DFT results

| crystal | symmetry | system | theory | orientationally averaged effective hole mass (harmonic average) [m_0] |
|---|---|---|---|---|
| MgTe | P6_3mc | at a pressure of 3 GPa | DFT (PBE) | 0.466 |